Calculated properties

Pr3MgBi5 in P63/mcm, compare: mixture by DFT-PBEsol (remark: 4f levels left out) → PBEsol equilibrium volume 29.00 Å3/atom, PBEsol formation energy -0.705 eV/atom
CoAs2O6 in No. 162 by DFT (r2SCAN) → magnetic moment per atom 0.00 μB per atom
TlAgMn2Te4 in Imma by r2SCAN+rVV10 → max. atomic moment 4.34 μB, μ0M 0.45 T, magnitude of the spin polarisation P at the Fermi energy 79 %, energy of the lowest non-ferromagnetic order relative to the ferromagnetic state 36 meV per magnetic atom
Ti2BiNaO6 in No. 225 by DFT (r2SCAN) → enthalpy of formation -2.55 eV/atom